Crystal	Symmetry	System	Theory	Remark	Mean electron effective mass [m_e]	experimental value
CuAu-ordered Ga0.5Al0.5As	P-4m2	uniaxial [100] strain of -1.5%	PBE+D3(BJ)	-	0.15	-
α-quartz-type AlPO4	-	uniaxial [11-20] strain of -1.5%	LDA	-	0.51	-
InGa2AlS6	R3	-	LDA	-	0.10	-
ordered Si0.25Ge0.75O2	Immm	under biaxial strain of -1% in the (001) plane	LDA	-	0.32	-
LiBS2	R3m	pressurized to 4 GPa	mBJ	-	0.48	-
NaTlO	P63mc	+1% biaxial strain in (0001), no Poisson relaxation	WC	-	0.27	-
Sn4S7Se	Pm	-3% uniaxial strain along [100]	PBE+D3(BJ)	-	0.33	-
ordered Sc0.6Al0.4N	C2/m	under biaxial strain of -3% in the (100) plane	PBEsol	doubtful: the gap is so narrow that the bands may be inverted	0.27	-
chalcopyrite AgGaSe2	-	-	PBEsol	doubtful: the gap is so narrow that the bands may be inverted	0.04	-
AgLi3H8N4	I-4	under biaxial strain of -3% in the (001) plane	revTPSS	-	0.52	-
BaCaTi2O6	Amm2	under biaxial strain of -1.5% in the (001) plane	LDA	-	0.63	-
Cs2Sn2Cl3Br3	Pmm2	under biaxial strain of +2.4% in the (001) plane	r2SCAN	-	0.25	-
ordered In1.5Ga0.5O3	R3	under biaxial strain of +2% in the (0001) plane	LDA	-	0.17	-
YTiAl2O6	R3	-	LAK	-	4.09	-
GaAlP2	P3m1	+1.2% biaxial strain in the (11-20) plane	PBEsol	doubtful	0.29	-
HfZrSi2O8	I-4	uniaxial [001] strain of +2%	PBEsol	-	6.56	-
thortveitite-type In2Ge2O7	-	sheared by +5.4% between the [100] and [010] axes	PBE	-	0.24	-
Ga5AlN6	R3	-0.8% biaxial strain in the (0001) plane	r2SCAN+rVV10	-	0.21	-
HfSi2O6	C222	-	rSCAN	-	0.56	-
14H-SiC	-	under biaxial strain of +1.5% in the (10-10) plane	GFN1-xTB (tight binding)	-	0.63	unstrained SiC (α, P63mc): electron mass = 0.6 m_e (averaged effective mass)
rock-salt RbF	Fm-3m	-	RPBE+D3	-	0.51	-
ordered In0.5Ga0.5Te	-	two-dimensional crystal	PBE+SOC	doubtful	0.12	-
ordered W0.75Mo0.25Se2	P-6m2	under biaxial strain of -0.5% in the (0001) plane	PBE+D3(BJ)	-	0.47	-
Sb2SeTe2	-	sheet, -1.5% uniaxial strain along a shortest lattice vector	r2SCAN	-	0.13	-
ScInSiGeO7	P1	-1.2% biaxial strain in the (001) plane	r2SCAN+D3(BJ)-ATM	-	0.45	-
ZrSi2O6	C222	under biaxial strain of -2.4% in the (001) plane	PBEsol	-	0.62	-
CdZn5S4Se2	P3m1	-	PBEsol+D3(BJ)	-	0.12	-
cubic perovskite CsSrF3	-	-	PBE	-	0.47	-
ordered Cd0.5Zn0.5S	P3m1	uniaxial [11-20] strain of +3%	PBE	-	0.14	-
Cs2CuInBr6	I4/mmm	-	PBE+D3	-	2.29	-
SnGeSe2	-	sheet, +4% biaxial strain in its plane	PBE	-	0.24	-
Sc2InAlN4	Pmmm	pressurized to 10 GPa	LDA	-	0.24	-